Simulation summary

Task: estimate the RS-DDH result for CaMg2Se3 (P-3m1) (on the lattice of CaMg2S3).
Answer: calculated band gap 3.1 eV

Task: estimate the DFT-HSE06 result for LaAg4In (F-43m).
Answer: calculated band gap 0.3 eV

Task: estimate the LMBJ result for InCl (Cmcm).
Answer: calculated band gap 1.5 eV

Q: What does DFT (LDA) give for LuCu4Ga (Cmmm)?
A: The calculated band gap is 0.0 eV.

Task: estimate the DFT-HSE06 result for LiYSe2 (P3m1).
Answer: calculated band gap 3.0 eV

Q: What does DFT-r2SCAN give for Ge2SiN4 (Fd-3m) (+2% biaxial strain in the (111) plane)?
A: The calculated band gap is 2.0 eV.

Q: What does DFT-r2SCAN give for CdSe (P42/mnm)?
A: The calculated band gap is 1.2 eV.
Measurements on CdSe (hexagonal, P63mc) find a band gap of 1.74 eV.

Task: estimate the DFT-HSE06 result for BaMg4GeSi2 (P4/mmm).
Answer: calculated band gap 0.0 eV

Task: estimate the DFT-HSE06 result for KPtO6I (P312) (-0.75% biaxial strain in the (11-20) plane).
Answer: calculated band gap 3.9 eV

Task: estimate the HISS+SOC result for YScC (P2/m) (+1.6% uniaxial strain along [010]).
Answer: calculated band gap 0.0 eV

Q: What does DFT (LDA) give for Nb3Ru4Cu (I4/mmm)?
A: The calculated band gap is 0.0 eV.

Q: What does SOGGA give for Y3Rh2Ag (P4/mmm)?
A: The calculated band gap is 0.0 eV.